Task: estimate the the Wannier-Mott model (on r2SCAN's masses and permittivity) result for Li2HgSnTe4 (#82).
Answer: radius of the exciton by the Wannier-Mott model 25.6 Å and binding energy of the exciton by the Wannier-Mott model 0.039 eV

Task: estimate the the Wannier-Mott model (on r2SCAN's masses and permittivity) result for NaZnAs (#62).
Answer: radius of the exciton by the Wannier-Mott model 70.5 Å and binding energy of the exciton by the Wannier-Mott model 0.010 eV

Q: What does the Wannier-Mott model (on r2SCAN's masses and permittivity) give for I-Cu2WS4 (#121)?
A: The radius of the exciton by the Wannier-Mott model is 4.2 Å and the binding energy of the exciton by the Wannier-Mott model is 0.306 eV.

Q: What does the Wannier-Mott model (on r2SCAN's masses and permittivity) give for defect chalcopyrite CdIn2Te4 (I-4)?
A: The radius of the exciton by the Wannier-Mott model is 48.7 Å and the binding energy of the exciton by the Wannier-Mott model is 0.018 eV.

Task: estimate the the Wannier-Mott model (on r2SCAN's masses and permittivity) result for Li2HgGeSe4 (#121).
Answer: radius of the exciton by the Wannier-Mott model 28.6 Å and binding energy of the exciton by the Wannier-Mott model 0.039 eV

Q: What does the Wannier-Mott model (on r2SCAN's masses and permittivity) give for chalcopyrite LiInTe2?
A: The radius of the exciton by the Wannier-Mott model is 21.8 Å and the binding energy of the exciton by the Wannier-Mott model is 0.052 eV.

Task: estimate the the Wannier-Mott model (on r2SCAN's masses and permittivity) result for cubic Ag3PO4.
Answer: radius of the exciton by the Wannier-Mott model 7.0 Å and binding energy of the exciton by the Wannier-Mott model 0.250 eV

Q: What does the Wannier-Mott model (on r2SCAN's masses and permittivity) give for rhombohedral Sb2Se3?
A: The radius of the exciton by the Wannier-Mott model is 180.8 Å and the binding energy of the exciton by the Wannier-Mott model is 0.002 eV.

Q: What does the Wannier-Mott model (on r2SCAN's masses and permittivity) give for CaGaCH (#129)?
A: The radius of the exciton by the Wannier-Mott model is 21.6 Å and the binding energy of the exciton by the Wannier-Mott model is 0.043 eV.

Q: What does the Wannier-Mott model (on r2SCAN's masses and permittivity) give for LiB6 (#65)?
A: The radius of the exciton by the Wannier-Mott model is 14.2 Å and the binding energy of the exciton by the Wannier-Mott model is 0.063 eV.

Q: What does the Wannier-Mott model (on r2SCAN's masses and permittivity) give for Cd3O2Cl2 (#14)?
A: The radius of the exciton by the Wannier-Mott model is 10.4 Å and the binding energy of the exciton by the Wannier-Mott model is 0.167 eV.

Q: What does the Wannier-Mott model (on r2SCAN's masses and permittivity) give for Cu5WPS8 (#115)?
A: The radius of the exciton by the Wannier-Mott model is 5.8 Å and the binding energy of the exciton by the Wannier-Mott model is 0.168 eV.

Task: estimate the the Wannier-Mott model (on r2SCAN's masses and permittivity) result for Ge2TeCl2 (#164).
Answer: radius of the exciton by the Wannier-Mott model 16.7 Å and binding energy of the exciton by the Wannier-Mott model 0.046 eV

Task: estimate the the Wannier-Mott model (on r2SCAN's masses and permittivity) result for Ag3SeBr (#11).
Answer: radius of the exciton by the Wannier-Mott model 7.6 Å and binding energy of the exciton by the Wannier-Mott model 0.106 eV

Task: estimate the the Wannier-Mott model (on r2SCAN's masses and permittivity) result for RbGaTe2 (#140).
Answer: radius of the exciton by the Wannier-Mott model 13.9 Å and binding energy of the exciton by the Wannier-Mott model 0.082 eV

Q: What does the Wannier-Mott model (on r2SCAN's masses and permittivity) give for RbBaInAs2 (#46)?
A: The radius of the exciton by the Wannier-Mott model is 26.5 Å and the binding energy of the exciton by the Wannier-Mott model is 0.037 eV.

Q: What does the Wannier-Mott model (on r2SCAN's masses and permittivity) give for Li7Ag2As3 (#44)?
A: The radius of the exciton by the Wannier-Mott model is 78.4 Å and the binding energy of the exciton by the Wannier-Mott model is 0.008 eV.

Task: estimate the the Wannier-Mott model (on r2SCAN's masses and permittivity) result for NaSr2SbS4 (#8).
Answer: radius of the exciton by the Wannier-Mott model 14.1 Å and binding energy of the exciton by the Wannier-Mott model 0.099 eV

Q: What does the Wannier-Mott model (on r2SCAN's masses and permittivity) give for LiGa2AsSe2 (#119)?
A: The radius of the exciton by the Wannier-Mott model is 35.7 Å and the binding energy of the exciton by the Wannier-Mott model is 0.029 eV.

Q: What does the Wannier-Mott model (on r2SCAN's masses and permittivity) give for Li2Ba4Cd3P6 (Cmcm)?
A: The radius of the exciton by the Wannier-Mott model is 16.1 Å and the binding energy of the exciton by the Wannier-Mott model is 0.047 eV.

Q: What does the Wannier-Mott model (on r2SCAN's masses and permittivity) give for MoAsTe (#166)?
A: The radius of the exciton by the Wannier-Mott model is 11.3 Å and the binding energy of the exciton by the Wannier-Mott model is 0.037 eV.

Q: What does the Wannier-Mott model (on r2SCAN's masses and permittivity) give for cristobalite-type BAsO4 (#82)?
A: The radius of the exciton by the Wannier-Mott model is 3.0 Å and the binding energy of the exciton by the Wannier-Mott model is 0.853 eV.

Task: estimate the the Wannier-Mott model (on r2SCAN's masses and permittivity) result for cotunnite-type PbBr2 (#62).
Answer: radius of the exciton by the Wannier-Mott model 8.0 Å and binding energy of the exciton by the Wannier-Mott model 0.159 eV

Q: What does the Wannier-Mott model (on r2SCAN's masses and permittivity) give for CuAu-ordered Ga0.5Al0.5As?
A: The radius of the exciton by the Wannier-Mott model is 75.0 Å and the binding energy of the exciton by the Wannier-Mott model is 0.010 eV.